{"compound": "Si(100)-(2×1), with one F on each dimer atom", "system": "surface Si atom (bonded to H and 3 Si; 1.5 Å below the adsorbate-free surface's top heavy atom) beside reacted SiH3(NiPr2) (split into C6H16FNSi (with F from the slab, with no bond to the surface) and H (on Si)), coverage 0.85 per nm²", "method": "r²SCAN on r²SCAN+rVV10 geometries", "remark": "other products may be lower", "Bader charge of Si (ground state) [e]": 0.81}
{"compound": "clean (010) face of orthorhombic NiSi (Pnma, shortest axis b)", "system": "surface Si atom (bonded to 4 Ni and Si, and to O of the adsorbate; 0.1 Å above the adsorbate-free surface's top heavy atom; one of 2 alike) beside intact adsorbed SO2, coverage = 0.89/nm2", "method": "r²SCAN on r²SCAN+rVV10 geometries", "remark": "the thin slab distorts; the surface is metastable, as it has a lower form", "Bader charge of Si (ground state) [e]": 0.97, "Bader charge of Si (with the core hole, counting its charge) [e]": 0.31}
{"compound": "(2×1)-reconstructed Si0.5Ge0.5(100) with each dimer atom capped by a single Cl", "system": "surface Si atom (bonded to 2 Si and Ge, and to F of the adsorbate; 3.5 Å below the adsorbate-free surface's top heavy atom) beside reacted F2 (split into 2 × F (on Si)), coverage = 0.82/nm2", "method": "r²SCAN on r²SCAN+rVV10 geometries", "remark": "one random arrangement of the alloy; other products may be lower", "Bader charge of Si (ground state) [e]": 0.86, "Bader charge of Si (with the core hole, counting its charge) [e]": -0.13}
{"compound": "4H-carborundum", "system": "Ti on the Si site complexed with Mg on the Si site, 4H polytype, -2 charge state, Si site with 4 C neighbors at 1.88–1.89 Å", "method": "r2SCAN", "Bader charge of Si (one atom 3.5 Å from the defect's centre) [e]": 2.73, "Bader charge of C (one atom 3.5 Å from the defect's centre) [e]": -2.75, "Bader charge of Si (one atom 4.0 Å from the defect's centre) [e]": 2.75, "Bader charge of Si (mean over 2 atoms 4.1 Å from the defect's centre) [e]": 2.74, "Bader charge of Si (one atom 4.6 Å from the defect's centre) [e]": 2.75}